layered hexagonal AlN co-doped with 8.33 cat% Ca and 8.33 cat% Zr, held flat, clamped to the wurtzite phase's (0001) plane at +3% biaxial strain, one quasi-random Al40Ca4Zr4N48 cell by r2SCAN+rVV10 → mean Bader net atomic charge on aluminum 2.51 e, mean Bader net atomic charge on calcium 1.37 e, mean Bader net atomic charge on zirconium 2.31 e, mean Bader net atomic charge on nitrogen -2.40 e